## C₁₁H₁₀BrNO₂ (P2₁)
r²SCAN+rVV10 results
formation enthalpy: -0.21 eV per atom

## Sr₄SnRuO₈ (P4/mmm)
DFT-r2SCAN results
volume-specific absorption cross-section σ_abs/V of a small sphere in H₂O (400–700 nm): 4.8 μm²/μm³
volume-specific absorption cross-section σ_abs/V of a small sphere in H₂O (700–1350 nm): 0.91 μm²/μm³

## Li₂Cr₂(HPO₄)₃(PO₄) (P1)
r²SCAN+U results
formation enthalpy: -2.22 eV per atom

## NiPd₆Cu (P4/mmm)
r²SCAN + SOC results
orbital magnetic moment of nickel with spins along c: 0.078 Bohr magnetons
Ni orbital moment for magnetization along the a axis: 0.095 Bohr magnetons